compound, space group, system, method, remark, stored defect energy after relaxation [eV]
hexagonal silicon carbide (SiC), P63mc, "lattice Si atom given an initial recoil energy, polytype 4H, site: one of the inequivalent positions, coordination: 4 C, cell: 192 atoms at 0 K, recoil: ≈3° off a bond axis and away from that neighbor, angle to closest bond direction: 69°, angle to c: 69°, impact parameter: 1.6 Å to C lying 3.2 Å ahead, recoil energy: 24.8 eV, one run", HSE06 on r2SCAN geometries, not checked against measurements, 14.52
silicon nitride (Si3N4), -, "lattice N atom given an initial recoil energy, β-Si3N4 structure, PKA off the threefold axes with 3 Si neighbors, 182-atom supercell, 0 K, recoil direction ~3° from [-1010] and 55° from the direction to a bonded neighbor, impact parameter 0.5 Å with the N atom 4.1 Å ahead, single trajectory, PKA energy 17.2 eV", RPBE on r2SCAN geometries, not checked against measurements, 9.62